DFT results

[HSE06+TS (on r²SCAN+rVV10's structures)] 1T-vanadium(IV) selenide, scheme: MBD-FI, parts: layers: HSE06 exfoliation energy E_exf with TS dispersion correction = 31.1 meV/Å^2